Within DFT-PBE, a neutral aluminum interstitial in ordered In0.875Al0.125N in P-42m, #111 (32-atom cell) is found to have a maximum host-atom displacement of 0.269 angstrom.

Within DFT-PBEsol, a neutral Zn interstitial in MgZnGe2O6 in R3 (40-atom cell) is found to have a maximum host-atom displacement of 0.376 angstrom.